Simulation summary

MACE-MPA-0 (machine-learned potential) run on MoIr2Rh [Cmcm], Cu substituting for Rh, 1 in 8 finished: substitution energy = 1.0 eV